- Zn3LiCsSe4 [R3m, rhombohedral]: r²SCAN net spin moment 0.00 μB per atom
- Mn6Fe3Se10 [P2]: r²SCAN formation enthalpy -0.69 eV atom⁻¹
- As2S3 [C2]: r2SCAN+rVV10 formation enthalpy -0.16 eV atom⁻¹ [measured: As2S3 (phase not stated): formation enthalpy = -20 kcal/mol (298 K)]
- SnCuSc [P63mc, hexagonal], without spin polarization: r²SCAN volume 19.1 Å³ per atom
- barium calcium carbonate [P-1, triclinic]: r²SCAN formation enthalpy -2.43 eV atom⁻¹
- KH4IF4 [Amm2, orthorhombic]: r²SCAN net spin moment 0.00 μB per atom
- NiCoFeGe [F-43m, cubic]: r²SCAN ρ_calc 8.74 g/cm^3, energy relative to competing phases 124 meV atom⁻¹, atomization energy per atom 4.60 eV atom⁻¹, density of states at the Fermi energy 0.37 per eV per atom
- SrGa2Se4 [Cccm]: HSE06 calculated energy band gap 2.81 eV
- YBiSe3 [P21/m]: PBE volume 31.3 Å³ per atom
- AlCuP2Se6 [P-31c, trigonal], start: r²SCAN: GW (G₀W₀@r2SCAN) calculated energy band gap 1.39 eV
- Nb2EuLi2O7 [I4/mmm, tetragonal]: r²SCAN (remark: the magnetic order is undecided) net spin moment 0.57 μB per atom
- Cu9O8 [Cmmm, orthorhombic]: r²SCAN volume 10.9 Å³ per atom
- PdAgF6 [P-1, triclinic]: r²SCAN maximum atomic magnetic moment μ_max 0.55 μB, Js 0.11 T, ferromagnetic stabilization energy relative to the lowest competing magnetic order 2 meV per magnetic atom
- Ir2Mo3Nb3 [R32, rhombohedral]: r²SCAN net spin moment 0.00 μB per atom
- Co2CuS3 [Cc, monoclinic]: r²SCAN ρ_calc 4.32 g/cm^3, energy relative to competing phases 86 meV atom⁻¹, atomization energy per atom 4.09 eV atom⁻¹, density of states at the Fermi energy 0.59 per eV per atom
- C15 GdFe2 [Fd-3m], double counting: fixed, kelvin: 600: PBEsol+DMFT at 600 K with a fixed double counting, paramagnetic DMFT bandgap Eg in the PM phase 0.0 eV, correlation-induced mass enhancement calculated with DMFT 3.1, γ per formula unit (DMFT) 56.0 mJ/(mol K²), DMFT persistent local moment 1.5 μB, instantaneous local moment (DFT+DMFT) 2.25 μB
- Zn6Gd2Ge3 [P-62m, hexagonal]: PBE bulk elastic modulus 75 GPa
- anti-Ruddlesden–Popper Ba4As2O: r²SCAN high-frequency dielectric constant ε∞ (r2SCAN) 7.67
- K4Fe3Cl12 [I4/m]: r2SCAN+U+rVV10 ρ_calc 2.65 g/cm^3
- CoEuO3 [Pm-3m, cubic]: PBE maximum atomic magnetic moment μ_max 6.35 μB, Js 0.96 T, magnitude of the spin polarization at the Fermi level 89 %
- V2OF5 [P1]: r2SCAN+rVV10 calculated minimum vertical gap between the valence and conduction bands 0.67 eV
- K2AgCrCl6 [P-3m1]: r²SCAN magnetic polarization (J = μ_0M) from r2SCAN 0.00 T
- barium cadmium tantalate [P-3m1, trigonal]: HSE06 net spin moment 0.00 μB per atom
- Cr4Mn2TeSe7 [R3m, rhombohedral]: r²SCAN net spin moment 1.57 μB per atom